| compound | system | theory | remark | Ga 2p3/2 chemical shift referenced to the substrate's own Ga 2p3/2 line [eV] |
|---|---|---|---|---|
| bare, unpassivated amorphous InGaZnO₄ | surface Ga atom (bonded to 3 O, and to F of the adsorbate; 1.7 Å below the adsorbate-free surface's top heavy atom; one of 2 alike) beside reacted NF3 (split into NO (with O from the slab, on O), F (on In and Zn) and 2 × F (on Ga)), coverage 0.86 per nm² | PBEsol ΔSCF on r2SCAN+rVV10 geometries | its lab check passed, but had no case like this; one small patch, and a learned potential made the glass; other products may be lower | -0.10 |